Compound; Symmetry; Theory; ω_max [cm-1]; Mean phonon frequency [cm-1]; ΘD from the first moment of the phonon DOS [K]; Largest phonon band gap [cm-1]; E_ZPE [meV/atom]; Specific heat capacity at constant volume cV (T = 298 K) [J/(g K)]
MoTiCrO6; P4_2nm; r²SCAN+U; 800; 395; 758; 35; 73.4; 0.564